Simulation summary

amorphous SiO$_2$ surface with an OH density of 4.1 nm⁻², reaction O-[C3H9Si]* + Hf(OiPr)4 → O-Hf(OiPr)3* + [C3H9Si]OiPr (Hf(OiPr)4 = tetraisopropoxohafnium) at a full inhibitor layer of (dimethylamino)trimethylsilane (bound by SiMe3(NMe2) + H* → SiC3H9* + C2H7N; 2.8 per nm²), 1.45 nm² cell by rev-vdW-DF2//r2SCAN+rVV10 (remark: not checked against measurements; an unconfirmed saddle; one patch of a glass that a learned potential made; the slab has a lower form) → energy of the transition state with respect to the separated reactants 1.54 eV, transition-state energy relative to the adsorbed state 2.30 eV